DFT results

3C-SiC (space group F-43m), interstitial P, charge +1, no free-carrier scattering, 1e20 defects/cm³ | HSE06 (partly with r2SCAN force constants) + T-matrix and Boltzmann transport (remark: the same calculation in r2SCAN missed its lab check on dopants that give free carriers; the defect's scattering is probably a little low; may not be converged in the phonon mesh; from a small supercell, whose images affect the defect strongly) | lattice thermal conductivity κL at 300 K with the defect modeled as a massless force-constant perturbation 206 W/mK
indium gallium zinc oxide (space group R3m), As at an interstitial site, ordered structure, charge state +3, phonon-carrier scattering neglected, defect concentration 1×10²⁰ cm⁻³, directionally averaged | r2SCAN + T-matrix and Boltzmann transport (remark: this method missed its lab check on dopants that give free carriers; the defect's scattering is probably a little low; the real, disordered material conducts heat much less well; rough, as an atom is too loosely held to be harmonic) | lattice thermal conductivity κL at 300 K with the defect modeled as a massless force-constant perturbation 12.1 W/mK